First-principles data

Compound & Space group & Functional & Remark & Mixing energy relative to Cu$_{2}$MgSnSTe$_{3}$ and Cu$_{2}$MgTiSTe$_{3}$ in the Cm structure [meV atom⁻¹] \\
\hline
monoclinic Cu$_{4}$Mg$_{2}$TiSnS$_{2}$Te$_{6}$ & Cm & GAM & doubtful: it includes the strain energy of another functional's geometry & 1.880 \\